First-principles data

* Sr2YOsO6 [P4/mnc]: r²SCAN volume 14 Å³/atom